Calculations on the band of the Si-H stretch of SiH bonded to three Si (3 modes per cell) at the reacting site after the step AsH3(g) → AsH2* + H* (at two bonded surface atoms (bare Si and bare Si)) on otherwise H-covered Si(110) (1.3 nm² cell) with rev-vdW-DF2 (remark: the product may have lower forms) yield a harmonic wavenumber (intensity-weighted mean) of 2082 cm-1.
With DFT-PBEsol, we obtain for the band of the Si-O stretch of OH bonded to Si (mixed with the motion of the slab's own bonds; one mode per cell) at the reacting site before the step O-SiH3* + H2O → O-SiH2(OH)* + H2 (earlier: SiH3(NiPr2) binds at O-H and loses NiPr2 as HNiPr2) on α-cristobalite SiO2(101) with 4.9 single silanols per nm² (1.6 nm² cell) (remark: such values missed their lab check in r2SCAN+rVV10) a harmonic wavenumber of 928 cm-1.